Compound  Symmetry  Case  Method  Result
LiNi<sub>4</sub>H<sub>5</sub>  I4/m, No. 87  spin-orbit: if heavy  DFT-r2SCAN  ω<sub>ln</sub> 42.1 meV; defect-free London length λ<sub>L</sub> calculated with r2SCAN, including the spin-orbit correction if any 55 nm; coherence length ξ of the defect-free superconductor from r2SCAN, with any correction for spin-orbit interaction 170 nm; relative spread of the superconducting gap over the Fermi surface (r2SCAN, with any SOC correction) 63 %; λ × mean-squared phonon energy from r2SCAN (SOC correction included, if any) 2060 meV²
PaSn<sub>4</sub>  P4/mmm, No. 123  -  DFT-PBEsol  ω<sub>ln</sub> 10.8 meV; λ<sub>ep</sub>⟨(ħω)²⟩ 50 meV²
Ti<sub>2</sub>Nb<sub>2</sub>C<sub>3</sub>Cl<sub>2</sub>  P-3m1, No. 164  -  DFT-PBEsol  ω<sub>ln</sub> 28.9 meV; London penetration depth λ<sub>L</sub> in the clean limit 69 nm; coherence length ξ of the defect-free superconductor 219 nm; relative spread of the superconducting gap Δ<sub>k</sub> across the Fermi surface 32 %; λ<sub>ep</sub>⟨(ħω)²⟩ 770 meV²
CoNi<sub>3</sub>H<sub>8</sub>  Pm-3m, No. 221  -  DFT-PBEsol  ω<sub>ln</sub> 37.3 meV; λ<sub>ep</sub>⟨(ħω)²⟩ 2035 meV²